Simulation summary

Calculations on NiAl (110) surface, bare before adsorption, with 4.3 × 10¹⁴ N atoms/cm² adsorbed (A = 0.92 nm² per surface cell) with rev-vdW-DF2//r2SCAN+rVV10 (remark: a rebuilt layer, which a real surface needn't reach; r2SCAN+rVV10 missed its lab check on level shifts) yield a work function of 4.76 eV and a change in work function from the unmodified surface of -0.12 eV.
With r2SCAN with semicore states, we obtain for an O atom (bonded to 3 In and 1 Ga at 1.84 to 2.48 Å) in amorphous In-Ga-Zn-O (In:Ga:Zn = 4:1:1) (defect-free, melt-quenched sample 3) (remark: such values missed their lab check; a learned potential made the glass; the sign means little, as η is near 1) a quadrupole coupling C_Q of ¹⁷O of 3.14 MHz.